First-principles data

When amorphous Ge31Sb29S40 is calculated with r²SCAN+rVV10 (remark: a learned potential made the glass), the mass density is 4.376 g cm⁻³, the Young's modulus is 31.590 GPa, the average coordination number is 2.927, the average bond length is 2.499 Å and the energy of formation is -0.099 eV per atom.